Computed values

crystal & system & theory & remark & result \\
\hline
the reaction cod* → cyclo[CH2CH2CHCHCH2CHCHCH]* + H* on Al/Cu-terminated θ-CuAl2(101) & cod: 1,5-cyclooctadiene & harmonic transition-state theory on rev-vdW-DF2 & this method missed its lab check on barriers & log10 of the forward rate constant in s⁻¹ at 200 °C 5.0; log10 of the forward rate constant in s⁻¹ at 300 °C 6.2; log10 of the forward rate constant in s⁻¹ at 400 °C 7.2; log10 of the reverse rate constant in s⁻¹ at 300 °C, per site at unit coverages 6.5; log10 of the reactive sticking coefficient at 300 °C -4.7 \\
H$_2$O* dissociation to OH* + H* on F/Ru(0001) with 11.8 F atoms/nm² & cell cross-section 1.02 nm^2 & harmonic transition-state theory on RPBE//rev-vdW-DF2 & the barrier may be too high, as the path starts above the reactants' lowest state & log10 of the forward rate constant in s⁻¹ at 200 °C -10.1; log10 of the forward rate constant in s⁻¹ at 300 °C -6.0; log10 of the forward rate constant in s⁻¹ at 400 °C -3.1; log10 of the reverse rate constant in s⁻¹ at 300 °C, per site at unit coverages 8.5; base-10 logarithm of the reaction probability per incident gas molecule at 300 °C, if not blocked by the layer -16.1 \\
surface reaction cyclo[CH$_2$CH$_2$CH$_2$CH$_2$CH$_2$](ads) → cyclo[CH$_2$CH$_2$CH$_2$CH$_2$CH](ads) + H(ads) on RuAl(110) with mixed Al/Ru termination & - & harmonic transition-state theory on optB88-vdW//rev-vdW-DF2 & the same calculation in rev-vdW-DF2 missed its lab check on barriers & log10 of the forward rate constant in s⁻¹ at 200 °C 5.5; log10 of the forward rate constant in s⁻¹ at 300 °C 6.7; log10 of the forward rate constant in s⁻¹ at 400 °C 7.6; log10 of the reverse rate constant in s⁻¹ at 300 °C, per site at unit coverages 6.6; log10 of the reactive sticking coefficient at 300 °C -2.9 \\
the reaction CF3C(O)2CHC(CF3)O* → CHC(CF3)O* + CF3C(O)O* on Rh(100) & - & harmonic transition-state theory on optB88-vdW//rev-vdW-DF2 & the same calculation in rev-vdW-DF2 missed its lab check on barriers & log10 of the forward rate constant in s⁻¹ at 200 °C 7.7; log10 of the forward rate constant in s⁻¹ at 300 °C 8.8; log10 of the forward rate constant in s⁻¹ at 400 °C 9.5; log10 of the reverse rate constant in s⁻¹ at 300 °C, per site at unit coverages -1.1 \\
reaction W((CH3)3CN)2(N(CH3)2)2* → W((CH3)3CN)(N(CH3)2)2* + (CH3)3CN* on W(110) & - & harmonic transition-state theory on RPBE//rev-vdW-DF2 & - & log10 of the forward rate constant in s⁻¹ at 200 °C 10.4; log10 of the forward rate constant in s⁻¹ at 300 °C 10.9; log10 of the forward rate constant in s⁻¹ at 400 °C 11.3; log10 of the reverse rate constant in s⁻¹ at 300 °C, per site at unit coverages -8.3; log10 of the reactive sticking coefficient at 300 °C -7.1 \\
the reaction Hf(NH2)CpCl3* → HfCp(NH)Cl3* + H* on Hf/N-terminated HfN(100) & - & harmonic transition-state theory on r2SCAN+rVV10//rev-vdW-DF2 & the same calculation in rev-vdW-DF2 missed its lab check on barriers & log10 of the forward rate constant in s⁻¹ at 200 °C 3.1; log10 of the forward rate constant in s⁻¹ at 300 °C 4.8; log10 of the forward rate constant in s⁻¹ at 400 °C 5.9; log10 of the reverse rate constant in s⁻¹ at 300 °C, per site at unit coverages -5.2 \\
the reaction CNH* → NH* + C* on Al-terminated Ni2Al3(10-11) & - & harmonic transition-state theory on optB88-vdW//rev-vdW-DF2 & the same calculation in rev-vdW-DF2 missed its lab check on barriers & log10 of the forward rate constant in s⁻¹ at 200 °C 3.6; log10 of the forward rate constant in s⁻¹ at 300 °C 5.3; log10 of the forward rate constant in s⁻¹ at 400 °C 6.4; log10 of the reverse rate constant in s⁻¹ at 300 °C, per site at unit coverages -9.6 \\
reaction CH$_3$OH* → CH$_3$* + OH* on Mo(321) precovered with 1.2 PhEt per nm² & 1.67 nm² cell, PhEt: ethylbenzene & harmonic transition-state theory on rev-vdW-DF2 & this method missed its lab check on clean surfaces' barriers & log10 of the forward rate constant in s⁻¹ at 200 °C 5.5; log10 of the forward rate constant in s⁻¹ at 300 °C 6.8; log10 of the forward rate constant in s⁻¹ at 400 °C 7.7; log10 of the reverse rate constant in s⁻¹ at 300 °C, per site at unit coverages -14.9 \\
reaction TiCpCl3* → TiCpCl2* + Cl* on Al-terminated Al3Ti(110) precovered with 17.1 Al per nm² & cell cross-section 1.4 nm^2 & harmonic transition-state theory on r2SCAN+rVV10//rev-vdW-DF2 & the same calculation in rev-vdW-DF2 missed its lab check on clean surfaces' barriers; the path may rise further; only an estimate, as no saddle converged; may be too fast, as any rise to the separated fragments isn't counted & log10 of the forward rate constant in s⁻¹ at 200 °C 11.0; log10 of the forward rate constant in s⁻¹ at 300 °C 11.2; log10 of the forward rate constant in s⁻¹ at 400 °C 11.4; log10 of the reactive sticking coefficient at 300 °C 0.0 \\
reaction SiH3N(CH3)2* → SiH2N(CH3)2* + H* on Si-terminated IrSi(011) (axes b < a < c) precovered with 2.5 CH2CHCH2 per nm² & cell cross-section 1.57 nm^2 & harmonic transition-state theory on rev-vdW-DF2 & this method missed its lab check on clean surfaces' barriers; the layer rearranges into a higher form than its reference, and a lower one may exist; it may split as it lands; may be too fast, as any rise to the separated fragments isn't counted & log10 of the forward rate constant in s⁻¹ at 200 °C 11.3; log10 of the forward rate constant in s⁻¹ at 300 °C 11.4; log10 of the forward rate constant in s⁻¹ at 400 °C 11.5 \\
the reaction cyclo[C(CH2CH3)(SiH3)CHCHCHCH]* → (EtCp)* + SiH3* on Ni/Si-terminated NiSi(010) (axes b < a < c) & - & harmonic transition-state theory on r2SCAN+rVV10//rev-vdW-DF2 & the same calculation in rev-vdW-DF2 missed its lab check on barriers & log10 of the forward rate constant in s⁻¹ at 200 °C -1.2; log10 of the forward rate constant in s⁻¹ at 300 °C 1.4; log10 of the forward rate constant in s⁻¹ at 400 °C 3.3; log10 of the reactive sticking coefficient at 300 °C 0.0 \\
dissociation of adsorbed cyclo[CH$_2$CH$_2$CH$_2$CH$_2$CH$_2$CH$_2$] into adsorbed cyclo[CH$_2$CH$_2$CH$_2$CH$_2$CH$_2$CH] and adsorbed H on the Mo/Si-terminated tetragonal MoSi$_2$(110) slab & - & harmonic transition-state theory on optB88-vdW//rev-vdW-DF2 & the same calculation in rev-vdW-DF2 missed its lab check on barriers & log10 of the forward rate constant in s⁻¹ at 200 °C 1.9; log10 of the forward rate constant in s⁻¹ at 300 °C 3.8; log10 of the forward rate constant in s⁻¹ at 400 °C 5.1; log10 of the reverse rate constant in s⁻¹ at 300 °C, per site at unit coverages 6.2; log10 of the reactive sticking coefficient at 300 °C -5.6 \\
reaction RhCl3* + H* → RhCl2* + HCl* on Si-terminated MnP-type RhSi(011) (axes b < a < c) precovered with 15.2 H per nm² & cell cross-section 1.58 nm^2 & harmonic transition-state theory on RPBE//rev-vdW-DF2 & an adsorbed state may be short-lived; the barrier may be too low, as DFT didn't follow the whole path; a lower path may have been missed; may be too fast, as any rise to the separated fragments isn't counted & log₁₀(k$_1$/s⁻¹), forward step, per site with θ = 1 for each adsorbed reactant, T = 200 °C 2.9; log₁₀(k$_1$/s⁻¹), forward step, per site with θ = 1 for each adsorbed reactant, T = 300 °C 4.9; log₁₀(k$_1$/s⁻¹), forward step, per site with θ = 1 for each adsorbed reactant, T = 400 °C 6.3 \\
Al(C$_2$H$_5$)Cl* dissociation to Al(C$_2$H$_5$)* + Cl* on the (110) face of Al-terminated D0₂₃ (ZrAl3-type) ZrAl$_3$ & - & harmonic transition-state theory on r2SCAN+rVV10//rev-vdW-DF2 & the same calculation in rev-vdW-DF2 missed its lab check on barriers & log10 of the forward rate constant in s⁻¹ at 200 °C 11.0; log10 of the forward rate constant in s⁻¹ at 300 °C 11.3; log10 of the forward rate constant in s⁻¹ at 400 °C 11.5; log10 of the reverse rate constant in s⁻¹ at 300 °C, per site at unit coverages 10.4 \\
the reaction H2O* + O* → 2 OH* on Ir(111) precovered with 9.7 O per nm² & 1.03 nm² cell & harmonic transition-state theory on r2SCAN+rVV10//rev-vdW-DF2 & the same calculation in rev-vdW-DF2 missed its lab check on clean surfaces' barriers; the layer rearranges into a higher form than its reference, and a lower one may exist; the search may have missed a lower arrangement of the layer & log₁₀(k$_1$/s⁻¹), forward step, per site with θ = 1 for each adsorbed reactant, T = 200 °C 10.4; log₁₀(k$_1$/s⁻¹), forward step, per site with θ = 1 for each adsorbed reactant, T = 300 °C 10.7; log₁₀(k$_1$/s⁻¹), forward step, per site with θ = 1 for each adsorbed reactant, T = 400 °C 11.0; log10 of the reverse rate constant in s⁻¹ at 300 °C, per site at unit coverages 11.6 \\
the reaction SiH3Cl* → SiH3* + Cl* on Si-terminated CoSi2(111) precovered with 4.0 (Cp) per nm² & 1.49 nm² cell & harmonic transition-state theory on optB88-vdW//rev-vdW-DF2 & the same calculation in rev-vdW-DF2 missed its lab check on clean surfaces' barriers; the layer has a lower arrangement that the search missed; a structure isn't fully relaxed; a lower path, on which other bonds change too, may exist; the barrier may be too low, as DFT didn't follow the whole path & log10 of the forward rate constant in s⁻¹ at 200 °C -4.0; log10 of the forward rate constant in s⁻¹ at 300 °C -0.9; log10 of the forward rate constant in s⁻¹ at 400 °C 1.2; base-10 logarithm of the reaction probability per incident gas molecule at 300 °C, if not blocked by the layer -12.4 \\